Calculated properties

Task: estimate the r2SCAN result for BaB2S4 [Cccm, no. 66].
Answer: absolute value of the nuclear quadrupole coupling constant of boron 0.119 MHz and position of the highest-frequency peak in the boron NQR spectrum 0.060 MHz